Simulation summary

Calculations on hcp Ag [P63/mmc] (+1.5% shear strain between [11-20] and [0001]) with LDA (remark: without LO-TO splitting) yield a highest zone-center phonon frequency of 182 cm⁻¹.